DFT results

At the r²SCAN level, HfGe2N4 in Pnma shows a formation enthalpy of -0.66 eV/atom. According to r²SCAN, FeIr2B in P63/mmc has a B<sub>0</sub> of 273 GPa. At the r2SCAN+U level, InTiIrO5 in Pnma shows a volume of 11.2 Å3/atom. At the r2SCAN+U level, MnSrGeO<sub>5</sub> in Cmce shows a net magnetic moment μ of 0.00 μB per atom. At the r2SCAN+U level, Mo<sub>2</sub>O<sub>3</sub> in R-3c shows a maximum local magnetic moment of 1.71 μB, a volume magnetization μ<sub>0M</sub> of 0.00 T and an energetic preference for ferromagnetism over the lowest-lying alternative ordering of -344 meV per magnetic atom. According to r2SCAN+rVV10, ZrMnSe<sub>3</sub> in P-31c has a volume of 23.5 Å3/atom. According to r²SCAN, Pt<sub>3</sub>Nb in Pm-3m has a crystal density of 17.93 g/cm^3, a decomposition energy (negative if stable) of 162 meV atom⁻¹, a cohesive energy E<sub>c</sub> of 6.43 eV/atom and a density of states at the Fermi level of 0.84 per eV per atom. According to r2SCAN+rVV10, In<sub>2</sub>GeSe in I-42d has a formation enthalpy of -0.31 eV/atom.